Computed values

Task: estimate the ωB97X-D3(BJ) result for gaseous MoPhCl5⁺ (doublet, rearranged, cation of: pentachloro(phenyl)molybdenum).
Answer: zero-point energy correction 2.703 eV

Q: What does HSE06-D3(BJ)//r2SCAN+rVV10 give for pyridine adsorbed on a-MoO$_3$ with 4.1 OH/nm² (Mo native oxide model) (1.46 nm² of surface per supercell) (remark: not checked against measurements; one patch of a glass that a learned potential made)?
A: The energy of molecular adsorption, with negative values meaning bound is -0.96 eV.

Task: estimate the r2SCAN + T-matrix and Boltzmann transport result for Se on N's site in wurtzite GaN (P63mc) (charge +1, no free-carrier scattering, 1e20 defects/cm³) (remark: this method missed its lab check on dopants that give free carriers; the defect's scattering is probably a little low).
Answer: mean phonon-defect scattering rate τ⁻¹ at a frequency of 1 THz 0.073 ns⁻¹, mean phonon-defect scattering rate τ⁻¹ at a frequency of 1.5 THz 0.47 ns⁻¹, mean phonon-defect scattering rate τ⁻¹ at a frequency of 2 THz 2.2 ns⁻¹, mean phonon-defect scattering rate τ⁻¹ at a frequency of 3 THz 70 ns⁻¹, mean phonon-defect scattering rate τ⁻¹ at a frequency of 4 THz 77 ns⁻¹ and mean phonon-defect scattering rate τ⁻¹ at a frequency of 6 THz 54 ns⁻¹

Task: estimate the transition-state theory on r2SCAN+rVV10 result for the reaction NH2* + Hhfac → hfac* + NH3 (Hhfac = hexafluoroacetylacetone (enol)) on amorphous Si$_3$N$_4$ with surface densities of 4.3 NH$_2$ and 4.3 NH per nm² (supercell area 1.16 nm², p$_{gas}$ = 10 Pa) (remark: this method missed its lab check on sticking probabilities; a lower path may exist; its edge-sharing tetrahedra may be unusually reactive; one patch of a glass that a learned potential made; the slab has a lower form).
Answer: Arrhenius activation energy for reaction from the adsorbed state (250 °C) 0.81 eV, log10 of the prefactor of the reaction from the adsorbed state in s⁻¹ at 250 °C 12.8, base-10 logarithm of the unimolecular rate constant from the adsorbed state in s⁻¹ at 250 °C 5.0, log10 of the backward rate constant (s⁻¹) at 250 °C 4.5 and log10 of the fraction of impinging molecules that react at 250 °C -5.8

Q: What does HSE06 on r2SCAN geometries give for a Ga atom (bonded to 4 O; 3.14 Å from the defect) at interstitial H (charge +1; as a hydroxyl; nearest metals Zn at 2.4 Å, Ga at 2.5 Å, In at 2.7 Å, Zn at 2.8 Å and Ga at 3.1 Å) in In-Ga-Zn oxide (amorphous, 2:1:1 metal atomic ratio) (remark: such values missed their lab check; a learned potential made the glass; the sign means little, as η is near 1)?
A: The gallium-71 quadrupolar coupling C_Q is -19.8 MHz.

Task: estimate the HSE06 (partly with r2SCAN force constants) + T-matrix and Boltzmann transport result for interstitial O in BN (F-43m) (charge -2, no free-carrier scattering, 1e20 defects/cm³) (remark: the same calculation in r2SCAN missed its lab check on dopants that give free carriers; the defect's scattering is probably a little low).
Answer: drop in κ$_{lat}$ at T = 300 K 64 % and Δ(1/κ) at 300 K 1.9 m K/kW

Task: estimate the r2SCAN+rVV10 result for the reaction TiCl4 → TiCl3* + Cl* at a full inhibitor layer of bis(dimethylamino)dimethylsilane (bound by SiMe2(NMe2)2 → SiC4H12N* + C2H6N*; 1.1 per nm²) on bare TiN(100) (1.78 nm² cell) (remark: not checked against measurements).
Answer: energy of the transition state with respect to the separated reactants -2.73 eV, transition-state energy relative to the adsorbed state 0.33 eV, ΔE$_{TS}$, inhibited minus uninhibited surface, each at its best site 0.40 eV and ΔE$_r$ for forming the adsorbed products from the non-interacting reactants -3.24 eV

Task: estimate the ωB97M-V//ωB97X-D3(BJ) result for the polar dissociation of an isolated Co(SiH$_3$)(CO)$_3$ molecule to Co(CO)$_3$⁺ and SiH$_3$⁻ by electron impact (remark: not checked against measurements; far from the other functionals; the double hybrid and the other functionals disagree).
Answer: thermochemical threshold at 0 K 7.40 eV